DFT results

Task: estimate the r²SCAN on HSE06 geometries result for V(Al) in alpha-Al₂O₃ in R3̄c (charge -1, spin 1, about C1 symmetry, nucleus: Al with 6 O at 1.76 to 2.08 Å, 1.94 Å from the atom with the most spin, mean of 2 alike).
Answer: ²⁷Al quadrupolar coupling constant -5.28 MHz and net unpaired spin inside the atomic Voronoi polyhedron -0.006 electrons

Task: estimate the DFT-HSE06 result for interstitial N in wurtzite AlN in P63mc (charge -2, spin 1/2, about Cs symmetry, nucleus: Al with 5 N at 1.92 to 2.06 Å, 1.97 Å from the atom with the most spin) (remark: this charge is never the stable one; the sign means little, as η is near 1).
Answer: ²⁷Al quadrupolar coupling constant 0.79 MHz and η 0.92